First-principles data

C adatom overlayer on Ni(111), 0.85 nm² surface supercell
functional: r2SCAN+rVV10//rev-vdW-DF2
remark: not checked against measurements; the surface itself rearranges; its magnetic state may differ from rev-vdW-DF2's; may be far too high, as forms that rebuild the surface were set aside; the thin slab's top layer has slid
E<sub>form</sub> per adsorbate (mean, 13.0 nm⁻², reference states CH<sub>4</sub>(g), H<sub>2</sub>(g)): 2.06 eV

amorphous InGaZnO_x (In/Ga/Zn molar ratio 1/4/1), Ga atom (bonded to 4 O; 2.54 Å from the defect) at interstitial H (charge -1; as a hydroxyl; nearest metals Ga at 2.4 Å, Ga at 2.5 Å, Ga at 2.9 Å, In at 3.1 Å and Ga at 3.3 Å)
functional: LAK on r2SCAN geometries
remark: such values missed their lab check; a learned potential made the glass; metals trap two of the electrons, and in HSE06 such forms are almost never as stable as charge +1
⁷¹Ga NMR quadrupolar coupling parameter C_Q: -14.3 MHz

bare Ru(0001) slab, surface Ru atom (bonded to 9 Ru, and to O of the adsorbate; 0.1 Å above the adsorbate-free surface's top heavy atom; one of 2 alike) beside intact adsorbed MoO2Cl2, surface coverage 0.99 nm⁻²
functional: r2SCAN on r2SCAN+rVV10 geometries
remark: partly dissociated, with a bond stretched by over 18%; at best metastable, as a reacted form is lower
atoms-in-molecules (AIM) charge on Ru in the ground state: 0.15 e
Q<sub>Bader</sub> of Ru (final state, incl. core-hole charge): -0.14 e

amorphous InGaZnO<sub>4</sub> (a-InGaZnO<sub>4</sub>), Ga atom (bonded to 4 O; 3.77 Å from the defect) at an O vacancy (charge +2; the missing O was bonded to 1 In and 2 Zn; nearest metals In at 2.2 Å, Zn at 2.4 Å, Zn at 2.5 Å, Ga at 2.7 Å and Ga at 2.8 Å)
functional: DFT (r2SCAN)
remark: such values missed their lab check; a learned potential made the glass
⁷¹Ga NMR quadrupolar coupling parameter C_Q: -10.4 MHz
quadrupolar asymmetry parameter η<sub>Q</sub>: 0.76

bare Ir(111) slab, surface Ir atom (bonded to 9 Ir, and to 2 C of the adsorbate; 0.2 Å above the adsorbate-free surface's top heavy atom) beside intact adsorbed hexafluoroacetylacetone (enol), surface coverage 0.98 nm⁻²
functional: r2SCAN on r2SCAN+rVV10 geometries
atoms-in-molecules (AIM) charge on Ir in the ground state: 0.05 e
Q<sub>Bader</sub> of Ir (final state, incl. core-hole charge): -0.11 e

clean TiN(100) slab, surface N atom (bonded to 5 Ti, and to Al of the adsorbate; 0.1 Å above the adsorbate-free surface's top heavy atom) beside intact adsorbed AlMe2Cl, surface coverage 0.86 nm⁻²
functional: r2SCAN ΔSCF on r2SCAN+rVV10 geometries
remark: its lab check passed, but had no case like this
N 1s core-electron binding energy (CEBE) from E<sub>F</sub> on a scale anchored to one measured line: 397.22 eV
N 1s binding energy shift relative to the substrate peak: 0.00 eV
initial-state part of BE(N 1s) − BE(substrate N 1s): -0.13 eV
final-state component of the N 1s CLS (referenced to the substrate line): 0.13 eV

MoO2Cl2 adsorbed on bare β-Mo2N(001), coverage 0.69 per nm², intact
functional: vdW-DF2
remark: the surface is metastable, as it has a lower form
shortest adsorbate–surface O–Mo distance: 2.02 Å

LaNi<sub>9</sub>Si<sub>2</sub> (lanthanum nickel silicide) in #141, after r2SCAN structural relaxation
functional: LAK
areal ballistic conductance for transport normal to the (001) plane: 0.512 ×10¹⁵ S/m²
areal ballistic conductance for transport normal to the (100) plane: 0.280 ×10¹⁵ S/m²
areal ballistic conductance for transport normal to the (110) plane: 0.298 ×10¹⁵ S/m²
areal ballistic conductance for transport normal to the (101) plane: 0.463 ×10¹⁵ S/m²
areal ballistic conductance for transport normal to the (111) plane: 0.436 ×10¹⁵ S/m²